At the r2SCAN+rVV10 level, caesium thiocyanate in #62 shows a shortest C–N bond length of 1.18 Å, a shortest C–S bond length of 1.63 Å and a shortest Cs–N bond length of 3.13 Å.
At the r²SCAN level, MgAu2Ga3 in Immm shows a shortest Ga–Ga distance of 2.41 Å, a shortest Au–Ga bond length of 2.53 Å and a shortest Mg–Au bond length of 2.89 Å.
At the r²SCAN level, As2AuBaPt in #129 shows a shortest Pt–As bond length of 2.54 Å, a shortest Au–As bond length of 2.75 Å and a shortest Ba–As bond length of 3.42 Å.
According to r²SCAN, ScCoIrIn in F-43m has a shortest Co–In bond length of 2.76 Å, a shortest Sc–Co bond length of 2.76 Å and a shortest Sc–Ir bond length of 2.76 Å.
At the r2SCAN+rVV10 level, KNbS3 in #11 shows a shortest Nb–S bond length of 2.21 Å and a shortest K–S bond length of 3.25 Å.
According to r²SCAN, CaZnGa in P63/mmc has a shortest Zn–Ga bond length of 2.58 Å, a shortest Ca–Ga bond length of 3.12 Å and a shortest Ca–Zn bond length of 3.15 Å.
At the r2SCAN+rVV10 level, As2CaI8 in #2 shows a shortest As–I bond length of 2.58 Å and a shortest Ca–I bond length of 3.06 Å.
According to r²SCAN, Ba2GeIn in #11 has a shortest In–Ge bond length of 2.86 Å and a shortest Ba–Ge bond length of 3.49 Å.
At the r²SCAN level, Au2La2Sr in #127 shows a shortest La–Au bond length of 3.22 Å and a shortest Sr–Au bond length of 3.37 Å.
According to r2SCAN+U, As2CaFeO7 in #14 has a shortest As–O bond length of 1.66 Å, a shortest Fe–O bond length of 1.99 Å and a shortest Ca–O bond length of 2.33 Å.
According to r2SCAN+rVV10, LiBrCl4 in P-1 has a shortest Cl–Cl distance of 2.10 Å, a shortest Br–Cl bond length of 2.29 Å and a shortest Li–Cl bond length of 2.38 Å.
At the r²SCAN level, Nb8Ge in Fmmm shows a shortest Nb–Nb distance of 2.80 Å and a shortest Nb–Ge bond length of 2.82 Å.
According to r2SCAN+U+rVV10, Br6LiNi2 in #12 has a shortest Ni–Br bond length of 2.48 Å and a shortest Li–Br bond length of 2.61 Å.
At the r²SCAN level, MnPd4Bi in C2/m shows a shortest Mn–Pd bond length of 2.80 Å, a shortest Pd–Bi bond length of 2.81 Å and a shortest Pd–Pd distance of 2.82 Å.
At the r²SCAN level, GePd2Tb in #62 shows a shortest Pd–Ge bond length of 2.52 Å and a shortest Tb–Ge bond length of 3.00 Å.
According to r²SCAN, CeClF4Na in #12 has a shortest Ce–F bond length of 2.10 Å, a shortest Na–F bond length of 2.19 Å and a shortest Ce–Cl bond length of 2.69 Å.
At the r²SCAN level, Ba5BiGa5 in #187 shows a shortest Ga–Ga distance of 2.68 Å, a shortest Ba–Ga bond length of 3.45 Å and a shortest Ba–Bi bond length of 3.48 Å.
At the r²SCAN level, CaGe3 in I4/mmm shows a shortest Ge–Ge distance of 2.55 Å and a shortest Ca–Ge bond length of 3.10 Å.
According to r2SCAN+U, FMnNa2O4P in #14 has a shortest P–O bond length of 1.54 Å, a shortest Mn–O bond length of 2.13 Å, a shortest Mn–F bond length of 2.15 Å and a shortest Na–F bond length of 2.25 Å.
According to r2SCAN+rVV10, As2Ba2Pd in #12 has a shortest Pd–As bond length of 2.50 Å and a shortest Ba–As bond length of 3.34 Å.
At the r2SCAN+rVV10 level, La5ScSe6 in #12 shows a shortest Sc–Se bond length of 2.81 Å and a shortest La–Se bond length of 3.00 Å.
According to r²SCAN, AgAu4Ga2La in #166 has a shortest Au–Ga bond length of 2.69 Å, a shortest Ag–Au bond length of 2.81 Å and a shortest La–Au bond length of 3.14 Å.
At the r²SCAN level, Cu3LaY in #63 shows a shortest Cu–Cu distance of 2.48 Å, a shortest Y–Cu bond length of 2.90 Å and a shortest La–Cu bond length of 3.11 Å.
At the r2SCAN+U level, MgFeF5 in C2/c shows a shortest Fe–F bond length of 1.89 Å and a shortest Mg–F bond length of 1.92 Å.